Q: What does r2SCAN give for interstitial H in amorphous In-Ga-Zn oxide (In:Ga:Zn = 2:1:1) (171-atom sample no. 5) (remark: a learned potential made the glass; not checked against measurements)?
A: The ⟨E⟩ over all O sites minus E of the most stable configuration found, charge state +1 is 1.05 eV and the spread (standard deviation) of the site energies over all O sites, charge state +1 is 0.41 eV.

Task: estimate the r2SCAN result for an O vacancy in amorphous In-Ga-Zn oxide (In:Ga:Zn = 3:1:2) (168-atom sample no. 6) (remark: a learned potential made the glass; not checked against measurements).
Answer: average relative energy across all O sites, each only locally relaxed, with the most stable configuration found as zero, charge +2 1.24 eV and standard deviation of the site-resolved energy over all O sites for q = +2, each only locally relaxed 0.75 eV

Task: estimate the r2SCAN result for oxygen vacancy in amorphous mixed Ga–Zn oxide, metal ratio Ga:Zn = 1:1 (162-atom sample no. 5) (remark: a learned potential made the glass; not checked against measurements).
Answer: average relative energy across all O sites, each only locally relaxed, with the most stable configuration found as zero, charge +2 1.91 eV and standard deviation of the site-resolved energy over all O sites for q = +2, each only locally relaxed 0.71 eV

Task: estimate the r2SCAN result for oxygen vacancy in amorphous mixed In–Zn oxide, metal ratio In:Zn = 1:2 (156-atom sample no. 7) (remark: a learned potential made the glass; not checked against measurements).
Answer: average relative energy across all O sites, each only locally relaxed, with the most stable configuration found as zero, charge +2 1.48 eV and standard deviation of the site-resolved energy over all O sites for q = +2, each only locally relaxed 0.65 eV

Q: What does r2SCAN give for oxygen vacancy in amorphous mixed Ga–Zn oxide, metal ratio Ga:Zn = 2:1 (168-atom sample no. 7) (remark: a learned potential made the glass; not checked against measurements)?
A: The average relative energy across all O sites, each only locally relaxed, with the most stable configuration found as zero, charge +2 is 2.34 eV and the standard deviation of the site-resolved energy over all O sites for q = +2, each only locally relaxed is 0.88 eV.

Q: What does r2SCAN give for hydrogen interstitial (H_i) in amorphous In-Zn oxide with In:Zn = 1:3 (153-atom sample no. 6) (remark: a learned potential made the glass; not checked against measurements)?
A: The ⟨E⟩ over all O sites minus E of the most stable configuration found, charge state +1 is 1.07 eV and the spread (standard deviation) of the site energies over all O sites, charge state +1 is 0.43 eV.

Task: estimate the r2SCAN result for oxygen vacancy in amorphous mixed In–Ga oxide, metal ratio In:Ga = 1:2 (180-atom sample no. 1) (remark: a learned potential made the glass; not checked against measurements).
Answer: average relative energy across all O sites, each only locally relaxed, with the most stable configuration found as zero, charge +2 1.74 eV and standard deviation of the site-resolved energy over all O sites for q = +2, each only locally relaxed 0.84 eV

Task: estimate the r2SCAN result for oxygen vacancy in amorphous mixed Ga–Zn oxide, metal ratio Ga:Zn = 1:2 (156-atom sample no. 4) (remark: a learned potential made the glass; not checked against measurements).
Answer: average relative energy across all O sites, each only locally relaxed, with the most stable configuration found as zero, charge +2 1.80 eV and standard deviation of the site-resolved energy over all O sites for q = +2, each only locally relaxed 0.74 eV

Q: What does r2SCAN give for oxygen vacancy in amorphous mixed In–Zn oxide, metal ratio In:Zn = 5:1 (174-atom sample no. 3) (remark: a learned potential made the glass; not checked against measurements)?
A: The average relative energy across all O sites, each only locally relaxed, with the most stable configuration found as zero, charge +2 is 1.28 eV and the standard deviation of the site-resolved energy over all O sites for q = +2, each only locally relaxed is 0.61 eV.

Task: estimate the r2SCAN result for vacant O site in low-density amorphous InGaZnO4 (mass density 4.75 g/cm³) (168-atom sample no. 1) (remark: a learned potential made the glass; not checked against measurements).
Answer: average relative energy across all O sites, each only locally relaxed, with the most stable configuration found as zero, charge +2 1.59 eV and standard deviation of the site-resolved energy over all O sites for q = +2, each only locally relaxed 0.66 eV

Task: estimate the r2SCAN result for hydrogen interstitial defect in amorphous In-Ga-Zn oxide of metal composition In:Ga:Zn = 1:1:2 (162-atom sample no. 4) (remark: a learned potential made the glass; not checked against measurements).
Answer: ⟨E⟩ over all O sites minus E of the most stable configuration found, charge state +1 0.98 eV and spread (standard deviation) of the site energies over all O sites, charge state +1 0.35 eV

Q: What does r2SCAN give for oxygen vacancy in amorphous mixed In–Zn oxide, metal ratio In:Zn = 1:1 (162-atom sample no. 2) (remark: a learned potential made the glass; not checked against measurements)?
A: The average relative energy across all O sites, each only locally relaxed, with the most stable configuration found as zero, charge +2 is 1.27 eV and the standard deviation of the site-resolved energy over all O sites for q = +2, each only locally relaxed is 0.52 eV.

Task: estimate the r2SCAN result for V_O defect in amorphous In-Ga-Zn oxide, In/Ga/Zn = 2/1/2 (161-atom sample no. 6) (remark: a learned potential made the glass; not checked against measurements).
Answer: average relative energy across all O sites, each only locally relaxed, with the most stable configuration found as zero, charge +2 1.93 eV and standard deviation of the site-resolved energy over all O sites for q = +2, each only locally relaxed 0.77 eV

Task: estimate the r2SCAN result for hydrogen interstitial defect in amorphous In-Ga-Zn oxide of metal composition In:Ga:Zn = 5:1:3 (168-atom sample no. 3) (remark: a learned potential made the glass; not checked against measurements).
Answer: ⟨E⟩ over all O sites minus E of the most stable configuration found, charge state +1 0.92 eV and spread (standard deviation) of the site energies over all O sites, charge state +1 0.36 eV